## non-crystalline InGaZnO4, reaction Zn-O + H2O → Zn-OH + H-O of one molecule with one Zn-O bond, at one 1.97 Å bond picked for a low transition state, with the attacked Zn bonded to 4 O, and the leaving O to 2 Zn and 2 In at angles of 84°, 113° and 166° to the bond
rev-vdW-DF2 on r2SCAN+rVV10 geometries results
remark: the same calculation in r2SCAN+rVV10 missed its lab check on reaction energies; a learned potential made the glass; other bonds change too; the search is unsure in glasses with a metal; the attacked bond doesn't fully break
net reaction energy E_rxn (reference: molecule in vacuum and empty glass matrix, negative values favorable): -0.24 eV